Ta2O5 [Pbam] (uniaxial [100] strain of -1%) was studied in PET-OMAD-S+D3(BJ) (machine-learned potential), where its strain energy per atom equals 0.083 meV atom⁻¹ and its uniaxial tensile stress (negative in compression) equals -0.177 GPa. Hf3SiO [Cmcm] (applied [100]–[010] shear of +2.25%) was studied in SevenNet-0 (machine-learned potential), where its strain energy per atom equals 2.175 meV atom⁻¹ and its shear stress σ_s equals 1.941 GPa.